Simulation summary

rev-vdW-DF2 run on elementary step Al(CH3)I* → AlI* + CH3* over Al/Cu-terminated CuAl2(101) (θ phase) (remark: this method puts whole depositions too far uphill) finished: ΔE_rxn (species adsorbed separately) = 0.15 eV
ωB97M-V//r²SCAN+rVV10 run on chlorinated monoclinic HfO2(-111), with 9.2 Cl per nm², ligand transfer Cl* + HI → I* + HCl, which hands I to a top Hf atom (originally bonded to 4 O and 3 Cl), 1.31 nm² cell (remark: not checked against measurements; a far lower form of the product probably exists; includes the strain of a crowded layer) finished: energy change from the separated reactants to the products as adsorbed, desorption not included = 1.11 eV
RPBE//rev-vdW-DF2 run on reaction chd* → cyclo[CH2CHCHCHCHCH]* + H* on Si/Ti-terminated C54-TiSi2(131) (axes a < b < c), chd: 1,3-cyclohexadiene (remark: not checked against measurements) finished: ΔE_rxn (species adsorbed separately) = 0.32 eV
r²SCAN+rVV10//rev-vdW-DF2 run on AlClI3* → AlClI2* + I* on the Al-terminated NiAl(100) surface (remark: this method puts whole depositions too far uphill; an adsorbate has partly split) finished: ΔE_rxn (species adsorbed separately) = -0.22 eV
r²SCAN+rVV10//rev-vdW-DF2 run on the reaction CH3CHNCH3* → CH3CNCH3* + H* on Co/Si-terminated CoSi2(110) (remark: not checked against measurements) finished: ΔE_rxn (species adsorbed separately) = -0.23 eV
RPBE//r²SCAN+rVV10 run on α-cristobalite SiO2(101) with a single-silanol surface concentration of 4.9 × 10¹⁴ cm⁻², reaction O-Si(OEt)3* + NH2 → O-Si(OEt)2(OCHMe)* + NH3 (hydrogen abstraction by a radical; following O-H* + Si(OEt)4 → O-Si(OEt)3* + EtOH; the grafted Si is bonded to one O of the surface), periodic cell with a 1.63 nm² cross section (remark: not checked against measurements) finished: energy of the separated products relative to the separated reactants = -0.73 eV, net energy change for adsorption plus surface reaction, starting from separated reactants and excluding product desorption = -0.76 eV, desorption energy of the gaseous byproduct = 0.03 eV
optB88-vdW//rev-vdW-DF2 run on dissociation of adsorbed CH2CNHCH into adsorbed CH2CNHC and H on Ni(111) (remark: not checked against measurements) finished: ΔE_rxn (species adsorbed separately) = 0.12 eV
r²SCAN+rVV10//rev-vdW-DF2 run on CCO(ads) → C2(ads) + O(ads) on Mo(321) at an O precoverage of 18.9 nm⁻², simulation cell of 1.11 nm² in the surface plane (remark: not checked against measurements; the surface itself rearranges; the layer rearranges into a lower form than its reference; an adsorbed state may be short-lived; the layer rearranges into a higher form than its reference, and a lower one may exist; the layer has a lower arrangement that the search missed; may include a further rebuilding of the surface) finished: ΔE_rxn (species adsorbed separately) = 0.88 eV
RPBE//rev-vdW-DF2 run on CHCCCHCHC* → CCHCHC* + CHC* on Rh(211) precovered with 5.6 O atoms/nm², simulation cell of 1.07 nm² in the surface plane (remark: not checked against measurements; the layer rearranges into a higher form than its reference, and a lower one may exist; the search may have missed a lower arrangement of the layer) finished: ΔE_rxn (species adsorbed separately) = -0.54 eV
r²SCAN+rVV10//rev-vdW-DF2 run on reaction SiF3CH3* → SiF2CH3* + F* on Si-terminated ZrSi2(021) (axes c < a < b) (remark: not checked against measurements) finished: ΔE_rxn (species adsorbed separately) = -0.80 eV
r²SCAN+rVV10//rev-vdW-DF2 run on conversion of surface-bound cyclo[C(CH2CH)CHCHCHCH] to cyclo[C(CH2C)CHCHCHCH] by O adatoms, with OH* as co-product, on Ir(100) (remark: not checked against measurements) finished: ΔE_rxn (species adsorbed separately) = -0.26 eV
r²SCAN+rVV10 run on F-terminated β-Ga2O3(010) (11.6 F/nm²), ligand transfer F* + SiHCl(CH3)2 → Cl* + SiHF(CH3)2, which hands Cl to a top Ga atom (originally bonded to 3 F and 2 O), lateral cell area of 1.37 nm² (remark: not checked against measurements; the ligand ends on another atom; the surface is metastable, as it has a lower form) finished: reaction energy from the deepest bound state found to the separated products = 1.21 eV
rev-vdW-DF2//r²SCAN+rVV10 run on otherwise H-covered Si(001)-2×1, reaction Ga(CH3)2* + H* → GaCH3* + CH4(g) (elimination from an adsorbed fragment; the group's CH3 leaves with the other site's H) at the two atoms of one dimer (Ge-Ga(CH3)2 and Ge-H), 2.36 nm² cell (remark: not checked against measurements) finished: energy of the separated products relative to the initial state = 0.51 eV, ΔE_rxn to the adsorbed products, prior to product desorption = 0.37 eV, desorption energy of the gaseous byproduct = 0.14 eV
r²SCAN+rVV10//rev-vdW-DF2 run on reaction Al(EtCp)* → Al* + (EtCp)* on Al-terminated Ni2Al3(10-11) (remark: this method puts whole depositions too far uphill) finished: ΔE_rxn (species adsorbed separately) = -0.74 eV
RPBE//rev-vdW-DF2 run on the reaction Ni(CH2CHCH2)2* + H* → Ni(CH2CHCH2)* + CH3CHCH2* on Ni/Si-terminated NiSi(010) (axes b < a < c) (remark: this method puts whole depositions too far uphill) finished: ΔE_rxn (species adsorbed separately) = -1.57 eV
r²SCAN+rVV10//rev-vdW-DF2 run on elementary reaction CH3CH* → CH3* + CH* on the Sc–Si termination of ScSi(010) (indices for a cell with c < a < b) (remark: not checked against measurements) finished: ΔE_rxn (species adsorbed separately) = -0.56 eV